germanium telluride [R3m], polar rhombohedral phase, (11$\bar{2}$0)[$\bar{1}$101] shear, remaining stresses relaxed by DFT (PBEsol) => true (Cauchy) shear stress when sheared by 7% 3.28 GPa, true (Cauchy) shear stress when sheared by 10.5% 3.80 GPa, true (Cauchy) shear stress when sheared by 12.2% 3.89 GPa, true (Cauchy) shear stress when sheared by 14% 3.85 GPa, true (Cauchy) shear stress when sheared by 17.5% 3.50 GPa
aluminum phosphide [F$\bar{4}$3m], pure shear stress on the (111) plane in the [11$\bar{2}$] direction by RPBE => true (Cauchy) shear stress when sheared by 21% 5.45 GPa, true (Cauchy) shear stress when sheared by 24.5% 5.93 GPa, true (Cauchy) shear stress when sheared by 28% 6.32 GPa, true (Cauchy) shear stress when sheared by 31.5% 6.63 GPa, true (Cauchy) shear stress when sheared by 35% 6.73 GPa, true (Cauchy) shear stress when sheared by 38.5% 6.72 GPa
indium [I4/mmm], bct structure, (011) plane sheared toward [1$\bar{1}$1], with the other stresses relaxed by DFT (PBEsol) (remark: in r2SCAN the structure is unstable, or nearly so, even before it's strained; so low a stress is rough, and there may be a later peak) => true (Cauchy) shear stress when sheared by 19.2% 0.61 GPa, true (Cauchy) shear stress when sheared by 21% 0.56 GPa, true (Cauchy) shear stress when sheared by 24.5% 0.46 GPa
tantalum carbide [Fm$\bar{3}$m], pure shear stress on the (110) plane in the [1$\bar{1}$0] direction by RPBE (remark: past the first instability in r2SCAN) => true (Cauchy) shear stress when sheared by 10.5% 26.6 GPa, true (Cauchy) shear stress when sheared by 14% 31.8 GPa, true (Cauchy) shear stress when sheared by 17.5% 34.5 GPa, true (Cauchy) shear stress when sheared by 19.4% 34.8 GPa, true (Cauchy) shear stress when sheared by 21% 34.6 GPa, true (Cauchy) shear stress when sheared by 22.8% 33.9 GPa
hafnium [P6$_3$/mmc], pure shear stress on the (0001) plane in the [2$\bar{1}$$\bar{1}$0] direction by r2SCAN meta-GGA => true (Cauchy) shear stress when sheared by 1.4% 0.87 GPa, true (Cauchy) shear stress when sheared by 3.5% 2.16 GPa, true (Cauchy) shear stress when sheared by 7% 4.13 GPa, true (Cauchy) shear stress when sheared by 10.5% 5.61 GPa, true (Cauchy) shear stress when sheared by 14% 6.48 GPa, true (Cauchy) shear stress when sheared by 17.5% 6.85 GPa
niobium trialuminide [I4/mmm], tI8 D0₂₂, shear loading on (001) toward [010], all other stresses relaxed by DFT (PBEsol) => true (Cauchy) shear stress when sheared by 21% 17.5 GPa